formula	space group	system	theory	remark	result
the first intermediate in the aqueous cleavage of the Si-O bond of SiF3-OGe(OH)3 (a cluster model of SiGe's oxide) by HF with H3O⁺	-	3 further explicit waters, etchant at 1 mol/L, its parts already together, associative path; at this point: adduct	B3LYP-D4/C-PCM	-	Si-O distance (bond to the leaving group) 1.650 Å
amorphous InGaZnO4	-	O atom (bonded to 1 Ga and 3 Zn; 3.55 Å from the defect) at an O vacancy holding two H (charge +2; as one H on metal and a hydroxyl; the missing O was bonded to 3 In and 1 Ga; nearest metals In at 2.1 Å, In at 2.2 Å, Ga at 2.3 Å, In at 2.4 Å and Ga at 3.4 Å)	r²SCAN	not checked against measurements; a learned potential made the glass; without the cell's charged background, about 0.2 eV higher per unit of positive charge; with the core hole its sign may differ	initial-state O 1s binding-energy shift (relative to its element's mean in the defect-free film) 0.34 eV; initial-state O 1s binding-energy shift (relative to the same atom without the defect) 0.17 eV
a-In–Ga–Zn–O with cation ratio In:Ga:Zn = 2:2:1	-	O atom (bonded to 2 In and 1 Ga; 2.54 Å from the defect) at interstitial H (charge -1; as H on metal; nearest metals In at 1.8 Å, In at 2.1 Å, Ga at 3.3 Å, Zn at 3.4 Å and In at 3.6 Å)	r²SCAN	not checked against measurements; a learned potential made the glass; usually not the lowest form at this charge; without the cell's charged background, about 0.2 eV higher per unit of positive charge; with the core hole its sign may differ	initial-state O 1s binding-energy shift (relative to its element's mean in the defect-free film) -0.69 eV; initial-state O 1s binding-energy shift (relative to the same atom without the defect) -0.19 eV
monoclinic Ga2O3	-	(Mg_Ga–V_O) defect complex, charge 0, spin 1/2, on the O site with 3 Ga at a mean 1.91 Å and the Ga site with 6 O at a mean 2.00 Å, about C1 symmetry, nucleus: Ga with 5 O at 1.91 to 1.98 Å, 3.52 Å from the atom with the most spin	r2SCAN on HSE06 geometries	this charge is never the stable one	quadrupole coupling eQVzz/h of ⁶⁹Ga 29.6 MHz; net spin on the atom (in its Voronoi cell) 0.063 electrons
complex formation step C2H6O2 + [Al(H2O)6]³⁺ ⇌ [Al(C2H6O2)(H2O)5]³⁺ + H2O in aqueous medium	-	ligand, in any protonation state: ethylene glycol	ωB97M-V/C-PCM//B3LYP-D4 with no outer waters	the same calculation in ωB97M-V/SMD missed its lab check	log10 of the binding constant at 25 °C 2.1
hexagonal Ru	P6_3/mmc	step along [-12-10] (that of faces tilted towards (0001)) on the (10-11) surface, unreconstructed, terrace ending in a close pair of planes, one layer high, from the vicinal (10-12) surface with terraces 6.0 Å wide, lowest-energy edge termination in PBEsol, whose least coordinated atom is Ru with 7 neighbours	RPBE on rescaled PBEsol geometries	such dipoles came out smaller than the few measured ones	step dipole moment per period (positive if it lowers the work function) 0.153 D
intermediate in the gas-phase formation of MoHI3 and BH2I from MoI4 and BH3 via ligand exchange	-	triplet, with both the old and the new bonds	PBE0-D3(BJ)//ωB97X-D3(BJ) (ωB97X-V for some structures)	not checked against measurements	enthalpy at 298 K relative to the separated reactants -95.0 kJ/mol
bare Rh(111) surface	-	surface Rh atom (bonded to 9 Rh, and to O of the adsorbate; 0.1 Å above the adsorbate-free surface's top heavy atom; one of 4 alike) beside reacted RuO4 (split into O3Ru (on Rh) and O (on Rh)), coverage 1.01 per nm²	RPBE ΔSCF on r2SCAN+rVV10 geometries	its lab check passed, but had no case like this; other products may be lower	core-level Rh 3d5/2 binding energy (from the Fermi level, calibrated to one measured line) 307.17 eV; core-level Rh 3d5/2 binding-energy shift (relative to the substrate's own line) -0.05 eV
the product complex of the gas-phase protolysis Ni(acac)2 + HCl → Ni(acac)Cl + Hacac	-	triplet; Hacac: acetylacetone (enol), acac: acetylacetonate	ωB97M-V//ωB97X-D3(BJ)	not checked against measurements; a ground state's spin is unsure	enthalpy at 298 K relative to the separated reactants -62.9 kJ/mol
amorphous In-Ga-Zn oxide (In:Ga:Zn = 2:1:1)	-	O atom (neighbours Ga at 1.83 Å (which has 4 O), Ga at 1.91 Å (5 O), In at 2.07 Å (6 O)), defect-free, quenched sample 6	r2SCAN ΔSCF	not checked against measurements; a learned potential made the glass	core-level O 1s binding-energy shift (relative to its element's mean in the defect-free film) 0.46 eV
amorphous Al2O3 film surface with an areal OH density of 7.2/nm²	-	CF3COOH adsorbed, 1.11 nm² cell	HSE06-D3(BJ)//r2SCAN+rVV10	not checked against measurements; one patch of a glass that a learned potential made; the slab has a lower form	molecular adsorption energy (negative if bound) -1.27 eV
solid MgF2	P42/mnm	etch reaction MgF2(s) + TMEDA(g) → MgF2(TMEDA)(g) (TMEDA = tetramethylethylenediamine)	HSE06-D3(BJ)//r2SCAN+rVV10	only r2SCAN+rVV10 has a lab check's verdict	overall reaction energy per atom removed 2.02 eV
near-interface H interstitial in the o-Hf0.5Zr0.5O2(100)/a-Al2O3 stack	-	2.5 Å into the amorphous Al2O3 from interface 2, bonded to 1 O at charge +1, bonded to 2 Al at charge -1	HISS	one site in one model; a metastable level in HSE06; the same calculation in HSE06 missed its lab check	transition level above valence band of orthorhombic Hf0.5Zr0.5O2 (0/-1) 2.40 eV
Ta	Im-3m	Cr on Ta's site	r²SCAN	the same calculation in PBEsol missed its lab check	relaxation volume -4.2 Å³; slope of the formation energy with tensile biaxial strain in the (110) plane 50 meV/%; slope of the formation energy with tensile strain under uniaxial stress along [100] 13 meV/%
non-crystalline Si3N4 with 4.3 surface NH2 and 4.3 surface NH per square nanometer	-	reaction [CH3O3S]* + MoO2Cl2 → Cl* + [CH3O3S]MoO2Cl at a full inhibitor layer of methanesulfonic acid (bound by MeSO3H + NH2* → CH3SO3* + NH3; 3.4 per nm²), less one molecule per cell,, 1.16 nm² cell	HSE06-D3(BJ)//r2SCAN+rVV10	not checked against measurements; its edge-sharing tetrahedra may be unusually reactive; one patch of a glass that a learned potential made; the slab has a lower form	transition-state energy (relative to the separated reactants) 1.14 eV; activation barrier (from the adsorbed state) 2.36 eV; reaction energy (from the separated reactants to the adsorbed products) -0.34 eV; reaction energy (from the separated reactants to the separated products) 0.92 eV
decomposition of surface-bound CH3C(C)CH3 to surface-bound CH3C(C)CH2 and hydrogen adatom on Mo(110)	-	-	rev-vdW-DF2	not checked against measurements	reaction energy (each species adsorbed separately) -0.69 eV
clean m-ZrO2(-111)	-	surface O atom (bonded to 3 Zr, and to Mo of the adsorbate; 0.9 Å below the adsorbate-free surface's top heavy atom) beside intact adsorbed MoO2Cl2, coverage 0.75 per nm²	r2SCAN ΔSCF on r2SCAN+rVV10 geometries	its lab check passed, but had no case like this; at best metastable, as a reacted form is lower	core-level O 1s binding energy (from the vacuum level of the adsorbate-free surface, calibrated to one measured line) 534.71 eV; core-level O 1s binding-energy shift (relative to the substrate's own line) -0.43 eV; initial-state part of the O 1s shift (relative to the substrate's own line) -0.45 eV; final-state (screening) part of the O 1s shift (relative to the substrate's own line) 0.02 eV
Ir(EtCp)(chd) adsorbed on Ir(111)	-	chd: 1,3-cyclohexadiene	rev-vdW-DF2	-	zero-point energy change on adsorption -0.06 eV; net Bader charge on the adsorbate 0.43 e; work function change on adsorption (one adsorbate per 1.61 nm²) -1.83 eV; highest harmonic wavenumber of the adsorbate 3161 cm-1
the gas-phase dissociative electron attachment e⁻ + W(CO)5(N2) → W(CO)5⁻ + N2	-	-	B2GP-PLYP-D3(BJ)//ωB97X-D3(BJ)	not checked against measurements	thermochemical threshold energy at 0 K -1.03 eV
t-HfO2 (101) slab in vacuum (P42/nmc, 6 cation layers)	-	indexed on a 3.6 × 3.6 × 5.2 Å cell, bare, doped with 2 Dy for Hf and 1 O vacancy per 45 Å² cell, dopants in the outermost cation layer	PBEsol on r2SCAN+rVV10 geometries	the same calculation in r2SCAN+rVV10 missed its lab check; the doped film is only metastable; the doped film is only metastable with the dopants in the middle	segregation energy from the film's middle (negative if favorable) -0.563 eV per Dy
EtCpH adsorbed on α-cristobalite SiO2(101) with 4.9 single silanols per nm²	-	coverage 0.61 per nm², intact	r2SCAN+rVV10	this method missed its lab check	adsorption energy (negative if bound) -0.73 eV
Ti(CH3) on Si-terminated C54-TiSi2(111)	-	-	rev-vdW-DF2	this method missed its lab check	formation energy (against Ti(s), CH4(g) and H2(g)) -0.08 eV
gas-phase dissociative electron attachment e⁻ + InH2(tBu) → InH2⁻ + tBu	-	-	PBE0-D3(BJ)//ωB97X-D3(BJ)	not checked against measurements	thermochemical threshold energy at 0 K 0.71 eV
amorphous In-Ga oxide (In:Ga = 1:5)	-	O atom (bonded to 1 In and 2 Ga at 1.83 to 2.18 Å), defect-free, quenched sample 2	HSE06 on r2SCAN geometries	such values missed their lab check; a learned potential made the glass	quadrupole coupling C_Q of ¹⁷O 6.28 MHz
free pair of neutral fluorine and niobium atoms	-	lowest electronic state found, relative to the separate atoms	scalar-relativistic r2SCAN	not checked against measurements	interaction energy (1.1 Å apart) 25.79 eV; interaction energy (1.2 Å apart) 13.44 eV; interaction energy (1.3 Å apart) 5.634 eV; interaction energy (1.4 Å apart) 0.708 eV; interaction energy (1.5 Å apart) -2.371 eV; interaction energy (1.6 Å apart) -4.308 eV
amorphous In-Zn oxide (In:Zn = 1:5)	-	O atom (bonded to 1 In and 3 Zn; 2.89 Å from the defect) at interstitial H (charge -1; as a hydroxyl; nearest metals Zn at 2.3 Å, Zn at 2.3 Å, Zn at 2.6 Å, Zn at 2.7 Å and Zn at 2.9 Å)	r²SCAN	such values missed their lab check; a learned potential made the glass; it may ionize in a larger cell; metals trap two of the electrons, and in HSE06 such forms are almost never as stable as charge +1; the sign means little, as η is near 1	quadrupole coupling C_Q of ¹⁷O -1.30 MHz; field-gradient asymmetry η 0.96
[Ru(C2H7NO)(H2O)4]²⁺ complex in water	-	octahedral, singlet, ligand bound by 1 alcohol OH and 1 amine N, protonated at coordinated alcohol O; ligand, in any protonation state: ethanolamine	B3LYP-D4/C-PCM with no outer waters	-	highest harmonic wavenumber 3812 cm-1
polar orthorhombic (Pca21) Hf0.5Zr0.5O2 with Zn on 3.12% of the cation sites and compensating vacancies on 1.56% of the O sites	-	(111) film at 0% biaxial strain, one quasi-random Zr16Hf15ZnO63 cell	PBEsol	not checked against measurements	lattice constant a 5.241 Å; lattice constant b 5.038 Å; lattice constant c 5.066 Å
aqueous cleavage of the Sn-O bond of Sn(OH)3-OGa(OH)2(H2O) (a cluster model of an oxide of In, Ga, Zn or Sn, such as IGZO or ITO) by H2O2 (keeping its O-O bond)	-	3 further explicit waters, etchant at 1 mol/L, a path on which the metal first binds the new group	ωB97M-V/SMD//B3LYP-D4	this method missed its lab check; includes the metal's uptake of water; the metal may hold too few waters; forms with a further bridge, which can be much lower, were left out	electronic energy of the third intermediate relative to the separated reactants (with the bond whole and a new group other than water on the metal) -88.9 kJ/mol; electronic energy of the fourth transition state relative to the separated reactants (Sn-O breaks) -82.9 kJ/mol; electronic energy of the product complex relative to the separated reactants -94.0 kJ/mol
amorphous Si2N2O with 1.7 NH2, 3.4 OH and 3.4 NH per nm²	-	reaction AsH3 → AsH2* + H* (with the H going to the surface's N or O, opening one of the surface's Si-N bonds), 1.18 nm² cell	ωB97M-V//r2SCAN+rVV10	r2SCAN+rVV10 missed its lab check on barriers; its edge-sharing tetrahedra may be unusually reactive; one patch of a glass that a learned potential made; the slab has a lower form	activation barrier (from the adsorbed state) 1.88 eV; transition-state energy (relative to the separated reactants) 1.53 eV
Mn substituting for Co at the Σ11 (113)[1-10] symmetric tilt grain boundary in fluorite CoSi2	-	2.13 solute atoms per nm²	LDA + Landauer transport	the same calculation in r2SCAN missed its lab check on pure metals' clean boundaries; the functionals differ widely on the added resistance; what a magnetic solute adds depends strongly on the functional; the functionals differ on the solute's moment; may not be converged	specific resistance added to the clean boundary's 0.090 fΩ m²; specific resistance 1.94 fΩ m²; mean electron reflection probability 61.2 %; Landauer conductance per area 0.3151 ×10¹⁵ S/m²
dissociative electron attachment to gas-phase PtBr2(CO)2 yielding Br⁻ and PtBr(CO)2	-	-	ωB97M-V//ωB97X-D3(BJ)	not checked against measurements	thermochemical threshold energy at 0 K -0.48 eV